Calculated properties

hybrid DFT (HSE06) predicts that substrate-free 1L black phosphorus (phosphorene) with one adsorbed P atom has an equilibrium charge state at midgap of 0.00 e, a most positive thermodynamically stable charge of 1 e and a most negative stable charge state of -1 e.
rev-vdW-DF2 predicts that the (SH)_Se substitutional defect in an isolated InSe monolayer has an equilibrium charge state at midgap of 1 e.
hybrid DFT (HSE06) predicts that oxygen adatom on a single layer of WSi2N4 in vacuum, with no substrate has an equilibrium charge state at midgap of -1 e, a most positive thermodynamically stable charge of 0.00 e and a most negative stable charge state of -2 e.
hybrid DFT (HSE06) gives an adatom of H on the Se face on free-standing monolayer WSSe (Janus 2H) an equilibrium charge state at midgap of 0.00 e, a most positive thermodynamically stable charge of 1 e and a most negative stable charge state of -1 e.